Within PBEsol, Sc<sub>2</sub>HfN in No. 71 (-2.4% biaxial strain parallel to (001)) is found to have a calculated band gap of 0.0 eV.
cadmium oxide in No. 225 was studied in rev-vdW-DF2, where its density equals 7.991 g/cm³, its mean distance to the nearest neighbour equals 2.372 Å, its lattice constant a equals 4.744 Å and its mean distance from the Cd site to its 2 nearest neighbours equals 2.372 Å. When it is measured, the density is 8.15 g/cm³ (rock-salt) and a = 4.695 Å (298 K).
Within PET-OMat-S (machine-learned potential), Li2TlPBr6 in R-3 is found to have a shear modulus (Hill average) of 7.40 GPa, a Young's modulus (Hill average) of 18.91 GPa, an elastic constant C11 of 31.60 GPa, an elastic constant C12 of 10.03 GPa, an elastic constant C13 of 7.00 GPa and an elastic constant C33 of 19.96 GPa.
Al8NP7 in P-4m2 (at 1.5 GPa) was studied in HSE06, where its calculated band gap equals 1.6 eV.